Q: What does MACE-MPA-0+D3(BJ) (machine-learned potential) give for rhombohedral lanthanum gallate?
A: The formation energy per atom is -2.95 eV/atom.

Q: What does DFT (PBEsol) give for tetragonal ordered Mg0.2Cd0.8Te (space group I-4m2)?
A: The formation energy per atom is -0.46 eV/atom.

Task: estimate the SevenNet-0+D3(BJ) (machine-learned potential) result for triclinic ordered YTa0.5Nb0.5O4 (space group P-1).
Answer: formation energy per atom -3.17 eV/atom

Q: What does optB86b-vdW give for trigonal ordered Sc0.75Ga0.5Al0.75BN3 (space group P3) (remark: doubtful: it includes the strain energy of another functional's geometry)?
A: The formation energy per atom is -1.03 eV/atom.

Q: What does DFT (PBEsol) give for trigonal Li4S3O (space group P3m1)?
A: The formation energy per atom is -1.06 eV/atom.

Q: What does DFT (PBEsol) give for monoclinic MoTi3Zr2N6 (space group Cm)?
A: The formation energy per atom is -1.67 eV/atom.

Q: What does PET-OMat-S (machine-learned potential) give for trigonal ordered LiSe0.25S0.75 (space group P3m1)?
A: The formation energy per atom is -0.93 eV/atom.

Task: estimate the vdW-DF-cx result for PdAu2Cu5 (space group P4/mmm).
Answer: formation energy per atom -0.06 eV/atom